DFT results

When the band of the wag of CH2 bonded to two C (one mode per cell) at the reacting site after the step O-H* + Si(nPr)Cl3 → O-Si(nPr)Cl2* + HCl on α-cristobalite SiO₂(101) surface with 4.9 single silanol groups per nm² (1.6 nm² cell) is calculated with DFT-PBEsol (remark: not checked against measurements; the product may have lower forms; rough, from few k-points), the infrared intensity (per cell, summed over both in-plane directions) is 4.4 km/mol. We ran DFT-PBEsol on the band of the bend of SiH bonded to Ge and two Si (2 modes per cell) at the reacting site after the step H* + H* → H2(g) (with one atom from each of two neighbouring top atoms that aren't dimerised (SiH-H and GeH-H); each site atom also has an outer H) on Si(001)-(2×1):H surface (2.4 nm² cell) (remark: not checked against measurements; the product may have lower forms) and found that its infrared intensity (per cell, field normal to the surface) is 0.1 km/mol.